Computed values

Within r²SCAN+rVV10, SO2 on a clean germanium (100) surface, p(2×2) reconstruction with asymmetric (buckled) dimers (coverage 0.78 per nm², intact) is found to have a net Bader charge of the adsorbate of -0.83 e and a vacuum-level change caused by the adsorbate of 0.28 eV.

Within r²SCAN+rVV10, NH3 on the fully Si–CH3 terminated Si(111) surface (coverage 0.87 per nm², intact) is found to have a net Bader charge of the adsorbate of 0.00 e and a vacuum-level change caused by the adsorbate of -0.28 eV.

Within rev-vdW-DF2, CHCHCH on Si-terminated C54-TiSi2(111) is found to have a net Bader charge of the adsorbate of -1.86 e, a work function shift on adsorption at 1 adsorbate per 1.36 nm² of -0.18 eV and a highest unscaled harmonic adsorbate frequency ω_max of 3040 cm-1.

CN* on Ir(111) was studied in rev-vdW-DF2, where its net Bader charge of the adsorbate equals -0.50 e, its work function shift on adsorption at 1 adsorbate per 1.03 nm² equals 0.28 eV and its highest unscaled harmonic adsorbate frequency ω_max equals 1837 cm-1.

Within r²SCAN+rVV10, adsorbed SiH3(NiPr2) on bare Pt(111) (coverage 0.94 per nm², intact) (remark: at best metastable, as a reacted form is lower in r2SCAN+rVV10) is found to have a net Bader charge of the adsorbate of 0.12 e and a change in surface work function due to the adsorbate of -0.58 eV.

Within r²SCAN+rVV10, SiH4 adsorbate on a hydroxylated monoclinic ZrO2(-111) surface with a bridging OH coverage of 4.5 per nm² (coverage 0.75 per nm², intact) (remark: a bond of the surface opens) is found to have a net Bader charge of the adsorbate of 0.20 e and a vacuum-level change caused by the adsorbate of 0.41 eV.

OH on CH2CHCH2/Rh(111) at a precoverage of 3.0 CH2CHCH2/nm² (1.01 nm² cell) was studied in rev-vdW-DF2, where its net Bader charge of the adsorbate equals -0.47 e, its ΔΦ (after minus before adsorption) equals 0.07 eV and its highest unscaled harmonic adsorbate frequency ω_max equals 3522 cm-1.

Within rev-vdW-DF2, AlH3(N(CH3)3) adsorbed on Al-terminated θ-CuAl2(001) precovered with 1.1 acac per nm² (1.83 nm² cell, acac: acetylacetonate) is found to have a net Bader charge of the adsorbate of -0.68 e, a ΔΦ (after minus before adsorption) of -0.59 eV and a highest unscaled harmonic adsorbate frequency ω_max of 3046 cm-1.

OH adsorbed on amorphous SiO2 with 4.1 Si-CH3 per nm² (coverage 0.69 per nm², intact) was studied in r²SCAN+rVV10 (remark: one small patch, and a learned potential made the glass; at best metastable, as a reacted form is lower in r2SCAN+rVV10; a bond of the surface opens), where its net Bader charge of the adsorbate equals -0.85 e, its vacuum-level change caused by the adsorbate equals 0.18 eV and its adsorbate magnetic moment, Hirshfeld spin analysis, magnitude equals 0.00 μ_B.

Within rev-vdW-DF2, HfCp adsorbed on Si-terminated HfSi(210) (axes b < c < a) is found to have a net Bader charge of the adsorbate of 0.52 e, a work function shift on adsorption at 1 adsorbate per 1.07 nm² of -0.65 eV and a highest unscaled harmonic adsorbate frequency ω_max of 3146 cm-1.

Within rev-vdW-DF2, adsorbed W(CH2) on Si-terminated tetragonal WSi2(112) is found to have a net Bader charge of the adsorbate of -0.65 e, a work function shift on adsorption at 1 adsorbate per 1.24 nm² of -0.21 eV and a highest unscaled harmonic adsorbate frequency ω_max of 3007 cm-1.

TiHBr3 on Al-terminated γ-TiAl(110) was studied in rev-vdW-DF2, where its net Bader charge of the adsorbate equals -1.58 e, its work function shift on adsorption at 1 adsorbate per 1.37 nm² equals 0.39 eV and its highest unscaled harmonic adsorbate frequency ω_max equals 1341 cm-1.

Within r²SCAN+rVV10, NMe3 adsorbed on TiN(111), with a full layer of O in the places of the next N (coverage 1.08 per nm², intact) (remark: an idealized termination; a bond of the surface opens) is found to have a net Bader charge of the adsorbate of 0.20 e and a change in surface work function due to the adsorbate of -2.26 eV.

c-CCHCH(O)CH2CH2CH/Ru(0001) was studied in rev-vdW-DF2, where its net Bader charge of the adsorbate equals -0.93 e, its work function shift on adsorption at 1 adsorbate per 1.02 nm² equals -0.76 eV and its highest unscaled harmonic adsorbate frequency ω_max equals 2979 cm-1.

Within rev-vdW-DF2, SiH3 on CsCl-structured RuSi(110), mixed Ru/Si termination is found to have a net Bader charge of the adsorbate of 0.11 e, a work function shift on adsorption at 1 adsorbate per 0.97 nm² of -0.06 eV and a highest unscaled harmonic adsorbate frequency ω_max of 2110 cm-1.

adsorbed CF2 on bare Ta(110) (coverage 0.81 per nm², intact) was studied in r²SCAN+rVV10 (remark: at best metastable, as a reacted form is lower in r2SCAN+rVV10), where its net Bader charge of the adsorbate equals -1.18 e and its change in surface work function due to the adsorbate equals -0.09 eV.

SiCl2N(CH3)2* on Si-terminated NiSi2(111) was studied in rev-vdW-DF2, where its net Bader charge of the adsorbate equals -0.08 e, its work function shift on adsorption at 1 adsorbate per 1.15 nm² equals -0.15 eV and its highest unscaled harmonic adsorbate frequency ω_max equals 3033 cm-1.

Within r²SCAN+rVV10, C2H6 adsorbed on AlN(0001) with NH2 on 3/4 of the top Al atoms and NH3 on the remaining 1/4 (coverage 1.00 per nm², intact) (remark: the slab has an unscreened polarization field) is found to have a net Bader charge of the adsorbate of -0.01 e and a vacuum-level change caused by the adsorbate of -0.01 eV.

Within r²SCAN+rVV10, F2/OH:4H-SiC(0001), with each top-layer Si bonded to a single OH (coverage 1.02 per nm², intact) (remark: an idealized termination; at best metastable, as a reacted form is lower in r2SCAN+rVV10) is found to have a net Bader charge of the adsorbate of -0.06 e and a vacuum-level change caused by the adsorbate of 0.17 eV.

MoO(NH2)Cl4 adsorbed on Mo/N-terminated β-Mo2N(001) was studied in rev-vdW-DF2 (remark: some starts fell apart, so it may be short-lived), where its net Bader charge of the adsorbate equals -2.24 e, its work function shift on adsorption at 1 adsorbate per 1.08 nm² equals 1.11 eV and its highest unscaled harmonic adsorbate frequency ω_max equals 3391 cm-1.

Within rev-vdW-DF2, Nb(CO)3* on Si-terminated NbSi2(10-12) is found to have a net Bader charge of the adsorbate of 0.22 e, a work function shift on adsorption at 1 adsorbate per 1.53 nm² of 0.16 eV and a highest unscaled harmonic adsorbate frequency ω_max of 1980 cm-1.

Within r²SCAN+rVV10, HfCp(NMe2)3 adsorbed on bare CoSi2(111), ending in a Si-Co-Si trilayer (coverage 0.91 per nm², intact) is found to have a net Bader charge of the adsorbate of -0.72 e and a change in surface work function due to the adsorbate of -2.13 eV.

Within rev-vdW-DF2, MoI2* on Mo(321) (remark: some starts fell apart, so it may be short-lived) is found to have a net Bader charge of the adsorbate of -0.76 e, a work function shift on adsorption at 1 adsorbate per 1.11 nm² of -0.15 eV and a highest unscaled harmonic adsorbate frequency ω_max of 215 cm-1.

Within rev-vdW-DF2, cyclo[C(CH2CH3)(SiI2)CHCHCHCH] adsorbed on Ni/Si-terminated NiSi(010) (axes b < a < c) (remark: some starts fell apart, so it may be short-lived) is found to have a net Bader charge of the adsorbate of -1.18 e, a work function shift on adsorption at 1 adsorbate per 1.73 nm² of -0.62 eV and a highest unscaled harmonic adsorbate frequency ω_max of 3080 cm-1.